Calculated properties

* filled skutterudite CeFe4P12 in Im-3: r2SCAN average Bader volume per Ce atom 17.2 Å3, average Bader volume per Fe atom 9.9 Å3, average Bader volume per P atom 14.8 Å3
* tetragonal Zr₃Ru₂Rh in P4/mmm, #123: r2SCAN average Bader volume per Zr atom 13.2 Å3, average Bader volume per Ru atom 21.7 Å3, average Bader volume per Rh atom 21.5 Å3
* tetragonal TiPd₂Zn₃ in P4mm, #99: r2SCAN average Bader volume per Ti atom 10.5 Å3, average Bader volume per Pd atom 18.4 Å3, average Bader volume per Zn atom 13.3 Å3
* monoclinic LaMgFeSnO₆ in Pc, #7: r2SCAN+U average Bader volume per Mg atom 5.4 Å3, average Bader volume per La atom 17.1 Å3, average Bader volume per Fe atom 7.6 Å3, average Bader volume per Sn atom 9.7 Å3, average Bader volume per O atom 13.1 Å3
* orthorhombic Cs₃NaRe₆(CN)₆S₈ in Pmna, #53: r2SCAN average Bader volume per Cs atom 39.5 Å3, average Bader volume per Na atom 9.9 Å3, average Bader volume per Re atom 13.3 Å3, average Bader volume per C atom 12.5 Å3, average Bader volume per N atom 24.2 Å3, average Bader volume per S atom 29.0 Å3
* rhombohedral Ce₂SnAt₂ in R-3m, #166: r2SCAN+rVV10 average Bader volume per Ce atom 24.5 Å3, average Bader volume per Sn atom 44.8 Å3, average Bader volume per At atom 54.1 Å3
* tetragonal URuGa₅ in P4/mmm, #123: r2SCAN average Bader volume per U atom 20.6 Å3, average Bader volume per Ru atom 19.4 Å3, average Bader volume per Ga atom 17.3 Å3
* orthorhombic Hg₃S₂I₂ in Imma, #74: r2SCAN+rVV10 average Bader volume per Hg atom 24.1 Å3, average Bader volume per S atom 28.1 Å3, average Bader volume per I atom 45.0 Å3
* hexagonal Ra₃CoN₃ in P6₃/m, #176: r2SCAN average Bader volume per Ra atom 34.4 Å3, average Bader volume per Co atom 14.7 Å3, average Bader volume per N atom 18.3 Å3
* orthorhombic Cu₂SiSeS₂ in Imm2, #44: r2SCAN average Bader volume per Cu atom 13.8 Å3, average Bader volume per Si atom 8.0 Å3, average Bader volume per Se atom 27.8 Å3, average Bader volume per S atom 23.9 Å3
* tetragonal SmRh₂B₂C in I4/mmm, #139: r2SCAN average Bader volume per Sm atom 16.4 Å3, average Bader volume per Rh atom 16.3 Å3, average Bader volume per B atom 5.5 Å3, average Bader volume per C atom 14.8 Å3
* SrRu2GeP in I4mm: r2SCAN average Bader volume per Sr atom 17.8 Å3, average Bader volume per Ru atom 18.4 Å3, average Bader volume per Ge atom 19.1 Å3, average Bader volume per P atom 18.4 Å3
* tetragonal Pd₃Hg in I4/mmm, #139: r2SCAN average Bader volume per Pd atom 15.7 Å3, average Bader volume per Hg atom 17.2 Å3
* Sr2NpPuO6 in P21/c: r2SCAN+U average Bader volume per Sr atom 17.1 Å3, average Bader volume per Np atom 16.4 Å3, average Bader volume per Pu atom 16.1 Å3, average Bader volume per O atom 15.3 Å3
* orthorhombic FeTaTe₅ in Cmcm, #63: r2SCAN+rVV10 average Bader volume per Fe atom 12.3 Å3, average Bader volume per Ta atom 14.8 Å3, average Bader volume per Te atom 32.3 Å3
* orthorhombic ordered Ga₀.₂₅Al₀.₇₅ in Pmmm, #47: r2SCAN average Bader volume per Ga atom 19.3 Å3, average Bader volume per Al atom 15.1 Å3
* tetragonal Hf₅Mn₄In in P4/mmm, #123: r2SCAN average Bader volume per Hf atom 16.1 Å3, average Bader volume per Mn atom 18.3 Å3, average Bader volume per In atom 24.4 Å3
* cubic TaFeCoZn in F-43m, #216: r2SCAN average Bader volume per Ta atom 14.2 Å3, average Bader volume per Fe atom 12.9 Å3, average Bader volume per Co atom 13.2 Å3, average Bader volume per Zn atom 12.0 Å3
* monoclinic Ba₂CuCr₂F₁₄ in C2/c, #15: r2SCAN+U average Bader volume per Ba atom 23.8 Å3, average Bader volume per Cu atom 9.3 Å3, average Bader volume per Cr atom 6.4 Å3, average Bader volume per F atom 14.1 Å3
* C14 Laves phase TmRu₂: r2SCAN average Bader volume per Tm atom 14.3 Å3, average Bader volume per Ru atom 18.5 Å3
* monoclinic Tl₂CeAg₂Se₄ in C2/m, #12: r2SCAN+rVV10 average Bader volume per Tl atom 29.9 Å3, average Bader volume per Ag atom 19.3 Å3, average Bader volume per Ce atom 19.4 Å3, average Bader volume per Se atom 29.8 Å3
* rhombohedral La₂CuNiO₆ in R-3, #148: r2SCAN+U average Bader volume per La atom 17.1 Å3, average Bader volume per Cu atom 7.5 Å3, average Bader volume per Ni atom 6.9 Å3, average Bader volume per O atom 11.0 Å3
* PtInBi in F-43m: r2SCAN average Bader volume per Pt atom 25.3 Å3, average Bader volume per In atom 20.9 Å3, average Bader volume per Bi atom 26.3 Å3
* orthorhombic MnNiP₂ in Pmn2₁, #31: r2SCAN average Bader volume per Mn atom 9.3 Å3, average Bader volume per Ni atom 9.9 Å3, average Bader volume per P atom 14.9 Å3